Simulation summary

1. molybdenum(IV) sulfide, primary Mo recoil, 2H polytype, 6 S bonds, 150-atom cell, 0 K, lattice relaxed with r2SCAN+rVV10, recoil direction [-1 0.52 0.48 0.11], 36° from a bond, straight path passing 0.9 Å from the Mo atom 3.0 Å ahead: r2SCAN molecular dynamics (remark: not checked against measurements) Ed (any lasting lattice damage) 31.1 eV, threshold displacement energy for Frenkel pair formation (not necessarily involving the struck atom) 31.1 eV
2. aluminum antimonide (F-43m, #216), primary Al recoil, primary knock-on atom with 4 bonds to Sb, directed along [-1 0.15 0.55], 46° from head-on with a bonded neighbor, aimed 1.2 Å wide of the Sb atom 5.0 Å ahead, 144-atom system at 0 K: r2SCAN molecular dynamics (remark: not checked against measurements) Ed (any lasting lattice damage) 19.7 eV, threshold displacement energy for Frenkel pair formation (not necessarily involving the struck atom) 19.7 eV